Formula & Case & Theory & Remark & O 1s binding energy shift in the initial-state approximation, relative to the O mean in the pristine film [eV] & Initial-state O 1s core-level binding energy shift relative to the same atom in the defect-free structure [eV] \\
\hline
a-InGaZnO$_{4}$ & O atom (bonded to 1 In, 2 Ga and 1 Zn; 3.88 Å from the defect) at interstitial H (charge +1; as a hydroxyl; nearest metals Ga at 2.5 Å, In at 2.7 Å, In at 2.8 Å, Ga at 3.1 Å and In at 3.1 Å) & DFT (r2SCAN) & not checked against measurements; a learned potential made the glass; without the cell's charged background, about 0.2 eV higher per unit of positive charge; with the core hole its sign may differ & 0.02 & 0.09 \\